DFT results

Task: estimate the r2SCAN+rVV10 result for polar o-HfO2 with 6.25% of the cations replaced by Sr and 3.12% of the O sites left vacant as compensation (zero stress, single Hf30Sr2O62 SQS, homogeneous polarization switching via the tetragonal phase) (remark: not checked against measurements; the tetragonal structure is distorted).
Answer: polarization switching barrier 72.5 meV per formula unit, ΔE between final and initial polarization states, E_final − E_initial, with dopants kept on their original sites 71.2 meV per formula unit and ½ΔP on switching, c-axis component 41.0 μC/cm2

Task: estimate the r2SCAN+rVV10 result for polar orthorhombic (Pca21) ZrO2 with Te on 12.5% of the cation sites (zero external stress, single Zr28Te4O64 SQS cell, lowest-lying free (unconstrained) switching path found, 32-f.u. cell) (remark: not checked against measurements).
Answer: polarization switching barrier 54.9 meV per formula unit

Q: What does GGA-PBEsol give for polar o-HfO2 with 3.12% of the cations replaced by Ba and 1.56% of the O sites left vacant as compensation (uniform switching with polar-spacer interchange, (111) film, ε_biax = -2%, one quasirandom Hf31BaO63 cell) (remark: not checked against measurements)?
A: The polarization switching barrier is 63.2 meV per formula unit, the ΔE between final and initial polarization states, E_final − E_initial, with dopants kept on their original sites is 40.9 meV per formula unit and the ½ΔP on switching, c-axis component is 52.3 μC/cm2.

Q: What does HSE06 on r2SCAN+rVV10 geometries give for polar orthorhombic (Pca21) ZrO2 with Gd on 6.25% of the cation sites and compensating vacancies on 1.56% of the O sites ((111) film at +2% biaxial strain, one quasi-random Zr30Gd2O63 cell, uniform polarization reversal with oxygen crossing the cation planes, through Pbcm) (remark: not checked against measurements)?
A: The polarization switching barrier is 183.6 meV per formula unit.

Q: What does r²SCAN give for polar o-HfO2 with 3.12% of the cations replaced by Sr and 1.56% of the O sites left vacant as compensation (uniform switching with polar-spacer interchange, (111) film, ε_biax = -2%, one quasirandom Hf31SrO63 cell) (remark: not checked against measurements)?
A: The polarization switching barrier is 58.6 meV per formula unit, the ΔE between final and initial polarization states, E_final − E_initial, with dopants kept on their original sites is 31.2 meV per formula unit and the ½ΔP on switching, c-axis component is 50.4 μC/cm2.

Q: What does LDA give for polar o-Hf0.5Zr0.5O2 with 6.25% of the cations replaced by Sc and 1.56% of the O sites left vacant as compensation (Hf15Zr15Sc2O63 SQS (one configuration), (111) film strained biaxially by +2%, collective polarization reversal, o-t-o path) (remark: not checked against measurements)?
A: The polarization switching barrier is 32.0 meV per formula unit, the ΔE between final and initial polarization states, E_final − E_initial, with dopants kept on their original sites is 6.4 meV per formula unit and the ½ΔP on switching, c-axis component is 48.0 μC/cm2.

Task: estimate the r2SCAN+rVV10 result for polar o-ZrO2 with 3.12% of the cations replaced by Sr and 1.56% of the O sites left vacant as compensation ((111) film, ε_xx = ε_yy = -2%, single SQS cell (Zr31SrO63), lowest unconstrained switching pathway found, 32 f.u. switched) (remark: not checked against measurements).
Answer: polarization switching barrier 25.9 meV per formula unit

Q: What does LDA give for wurtzite GaN doped with 16.7% In on the cation sites (fully relaxed, one Ga40In8N48 SQS, uniform switching through the layered hexagonal (P6_3/mmc) structure) (remark: not checked against measurements)?
A: The polarization switching barrier is 457.4 meV per formula unit, the ΔE between final and initial polarization states, E_final − E_initial, with dopants kept on their original sites is 0.1 meV per formula unit and the ½ΔP on switching, c-axis component is 131.3 μC/cm2.

Task: estimate the LDA result for La- and F-doped o-HfO2 (Pca2₁), La on 12.5% of cation sites and F on 6.25% of anion sites (at zero stress, one Hf28La4O60F4 SQS realization, spatially uniform switching, roles of polar and spacer layers exchanged) (remark: not checked against measurements; the band's highest image may be no saddle; another path to the same state is lower).
Answer: polarization switching barrier 136.6 meV per formula unit

Task: estimate the r²SCAN result for polar o-Hf0.5Zr0.5O2 with 6.25% of the cations replaced by Al and 1.56% of the O sites left vacant as compensation (film orientation (111), biaxial strain -2%, one Hf15Zr15Al2O63 SQS, switching path: uniform, via Pbcm, oxygen through the cation planes) (remark: not checked against measurements; the polar phase is strongly distorted).
Answer: polarization switching barrier 146.6 meV per formula unit, ΔE between final and initial polarization states, E_final − E_initial, with dopants kept on their original sites 17.5 meV per formula unit and ½ΔP on switching, c-axis component 78.4 μC/cm2

Task: estimate the HSE06 on r2SCAN+rVV10 geometries result for wurtzite Al0.67Sc0.33N doped with 16.7% Ga on the cation sites (ε = +3% (biaxial), (0001) film, Al24Sc16Ga8N48 SQS supercell, collective wurtzite-to-wurtzite inversion via the layered-hexagonal geometry) (remark: not checked against measurements).
Answer: polarization switching barrier 108.6 meV per formula unit

Task: estimate the HSE06 on r2SCAN+rVV10 geometries result for wurtzite Al0.67Sc0.33N with B on 8.33% of the cation sites (stress-free, one quasi-random Al28Sc16B4N48 cell, uniform polarization reversal through the layered hexagonal structure) (remark: not checked against measurements).
Answer: polarization switching barrier 124.2 meV per formula unit